Within optB88-vdW, TiAl4 (I4/m) is found to have a mean atomic volume of 16 Å3/atom.

BaLuO6Cl (P312) was studied in r2SCAN+D4, where its lowest q = 0 optical phonon frequency ν_opt (minus sign if imaginary) equals -50.53 cm-1, its average ε_∞ equals 3.545 and its directionally averaged long-wavelength refractive index equals 1.883.

Within PBEsol, Ti7Ir (Pm-3) is found to have a formation enthalpy of -0.2 eV atom⁻¹.

Li2RaPbSe4 (I-42m) was studied in PBEsol, where its CBM effective mass equals 0.38 m_0.

Within r2SCAN, WCo3AlCu (I4/mmm) is found to have a total magnetic moment per atom of 0.2 μB/atom.

Within MACE-MPA-0 (machine-learned potential), ZnZr3N4 (I4/mmm) is found to have an isotropic shear modulus μ (Hill approximation) of 107.6 GPa, a modulus of elasticity (Hill average) of 275.1 GPa, an elastic constant C11 of 372.6 GPa, an elastic constant C12 of 144.5 GPa, an elastic constant C13 of 133.8 GPa and an elastic constant C33 of 306.4 GPa.

Within r2SCAN+SOC, Zr3ScAg4 (I4mm) is found to have a formation enthalpy of -0.2 eV atom⁻¹.

Within PBEsol+DMFT, LaMnAsO6 (P312) is found to have a max. long-lived d moment (PM state) of 2.959 μB and an instantaneous d-shell moment (maximum over sites) of 3.160 μB.